Simulation summary

At the r²SCAN+rVV10 level, a surface In atom (bonded to 4 O; 1.1 Å below the surface's top heavy atom) of bare non-crystalline InGaZnO$_{4}$ (remark: one small patch, and a learned potential made the glass) shows a minimum bond distance r$_{min}$(In–O) of 1.98 Å and a distance from In to its farthest bonded O neighbor of 2.29 Å.